First-principles data

1. As DB (neighbors: 2 Ga, 1 In) with Cl added, close to the interface between Al2O3 and In0.5Ga0.5As(110), 0.6 Å into the In0.5Ga0.5As from interface 1, the upper (110) face of In0.5Ga0.5As against Al2O3: r2SCAN meta-GGA (remark: one site in one model; the glass itself may hold the carrier; a lower structure may be missing; the passivant doesn't stay bonded at the defect; the defect moves or rebonds away from this site; its depth differs with its charge; the same calculation in HSE06 missed its lab check) transition level above valence band of In0.5Ga0.5As (0/-1) 0.01 eV, transition level above valence band of In0.5Ga0.5As (-1/-2) 0.08 eV